Formula, Symmetry, System, Functional, Result
CaF2, Fm-3m, interstitial H, r2SCAN, "shortest H–F separation, defect charge +1 1.12 angstrom"
rutile MgF₂, "P4₂/mnm, #136", H_F, DD-RSH-CAM, "shortest H–F separation, defect charge +2 1.07 angstrom; H dopant offset from the lattice site at q = +2 2.08 angstrom; shortest H–Mg separation, defect charge 0 1.99 angstrom; H dopant offset from the lattice site at q = 0 0.01 angstrom"